{"formula": "the reaction Si3H8* → SiH3SiH2SiH2* + H* on Ni/Si-terminated NiSi(111) precovered with 1.3 iPr-amd per nm²", "case": "1.54 nm² cell, iPr-amd: N,N'-diisopropylacetamidinate", "xc": "optB88-vdW//rev-vdW-DF2", "remark": "the same calculation in rev-vdW-DF2 missed its lab check on clean surfaces' barriers; an adsorbed state may be short-lived; only a state on top of the layer, and a chemisorbed one may have been missed; it may split as it lands; getting through the layer probably has a higher barrier", "activation barrier relative to the adsorbed reactant [eV]": 0.27}
{"formula": "elementary step H2O(ads) + Cl(ads) → HCl(ads) + OH(ads) on D023-ZrAl3(110) (Al termination)", "xc": "harmonic transition-state theory on optB88-vdW//rev-vdW-DF2", "remark": "the same calculation in rev-vdW-DF2 missed its lab check on barriers", "common logarithm of the rate constant of the forward reaction in s⁻¹ per site, at 200 °C and unit coverages": 5.9, "common logarithm of the rate constant of the forward reaction in s⁻¹ per site, at 300 °C and unit coverages": 7.0, "common logarithm of the rate constant of the forward reaction in s⁻¹ per site, at 400 °C and unit coverages": 7.7, "log₁₀(k_−1/s⁻¹), reverse step, per site with θ = 1 for each reacting adsorbate, T = 300 °C": 9.4}
{"formula": "amorphous 3:2:1 indium-gallium-zinc oxide", "case": "O atom (of a hydroxyl; neighbours Ga at 1.97 Å (which has 5 O), In at 2.22 Å (6 O), In at 2.36 Å (6 O); H at 1.007 Å; 1.01 Å from the defect) at interstitial H (charge -1; as a hydroxyl; nearest metals Ga at 2.4 Å, In at 2.7 Å, Ga at 2.8 Å, Ga at 3.0 Å and Ga at 3.0 Å)", "xc": "HSE06 ΔSCF on r²SCAN geometries", "remark": "a learned potential made the glass; metals trap two of the electrons, and in HSE06 such forms are almost never as stable as charge +1; without the cell's charged background, about 0.2 eV higher per unit of positive charge", "ΔBE(O 1s) relative to the O mean in the defect-free film [eV]": 1.02}
{"formula": "4H-SiC", "sg": "P63mc", "case": "O on C's site next to Si on C's site, in its lowest form at each charge", "xc": "HSE", "remark": "not checked against measurements", "relaxation volume for q = +2, EF at the VBM [Å^3]": 14.9, "relaxation volume in charge state +2 with the Fermi level at the conduction band minimum [Å^3]": 15.6, "dE_f/dε_∥ ((001) biaxial strain, tension positive, charge state +2, EF = E_VBM) [meV/%]": -508, "strain derivative of the defect formation energy for uniaxial stress along [100] (tensile strain positive), charge state +2, EF at the VBM, minimum over defect orientations [meV/%]": -224, "upper limit over orientations of the formation energy vs. tensile strain slope, uniaxial stress along [100], charge +2, Fermi energy at the valence band edge [meV/%]": -155}